Compound	System	Functional	Remark	Result
isolated neutral Cl–Ba atom pair	lowest electronic state found, spin-unrestricted	scalar-relativistic r2SCAN	-	expectation value of the S² operator with the atoms 2 Å apart 0.75; expectation value of the S² operator with the atoms 2.2 Å apart 0.75
gaseous WMe5	name: pentamethyltungsten	binary-encounter-Bethe (BEB) theory on Hartree-Fock orbitals with an ωB97M-V threshold	not checked against measurements; Hartree-Fock's electronic state may differ from DFT's	electron-impact total ionization cross section (TICS) at 50 eV 19.9 Å²; electron-impact total ionization cross section (TICS) at 70 eV 20.8 Å²; electron-impact total ionization cross section (TICS) at 100 eV 20.1 Å²; electron-impact total ionization cross section (TICS) at 200 eV 15.8 Å²; electron-impact total ionization cross section (TICS) at 500 eV 9.15 Å²; electron-impact total ionization cross section (TICS) at 1000 eV 5.52 Å²